Compound; Symmetry; Functional; Remark; Result
Cs2NaAlBr5F; I4mm; HSE06; doubtful; hole eff. mass (directional harmonic avg.) 0.990 mₑ
TlCdRhI6; P312; PBEsol; -; "hole eff. mass (directional harmonic avg.) 0.826 mₑ; arithmetic mean of the Voigt and Reuss shear moduli 6.39 GPa; VRH Young's modulus 17.12 GPa; elastic modulus C11 34.27 GPa; elastic modulus C12 20.15 GPa"
tetragonal HgCaC4N4S4; I-4, tetragonal; r2SCAN; doubtful; hole eff. mass (directional harmonic avg.) 3.333 mₑ
triclinic ZnCdAl2Cl8; P1, triclinic; HSE06+D3(BJ); doubtful; hole eff. mass (directional harmonic avg.) 2.846 mₑ